{"compound": "wurtzite GaN", "system": "manganese-tin pair (Mn_{Ga}–Sn_{Ga}), charge-state-specific ground-state geometry", "method": "HSE06", "remark": "the pair may not be bound; not checked against measurements", "formation energy relative to the unstrained crystal at -1.5% hydrostatic volume strain, charge +2, Fermi energy at the valence band edge [meV]": 132, "formation energy relative to the unstrained crystal at +1.5% hydrostatic volume strain, charge +2, Fermi energy at the valence band edge [meV]": -129, "change in defect formation energy at -2% biaxial strain in the (001) plane for charge state +2, with the Fermi level at the VBM [meV]": 379, "change in defect formation energy at +2% biaxial strain in the (001) plane for charge state +2, with the Fermi level at the VBM [meV]": -181, "strain-induced shift in formation energy for the lowest-energy defect orientation, uniaxial stress along [100], -1% strain, q = +2, E_F = E_VBM [meV]": 121, "strain-induced shift in formation energy for the lowest-energy defect orientation, uniaxial stress along [100], +1% strain, q = +2, E_F = E_VBM [meV]": -35}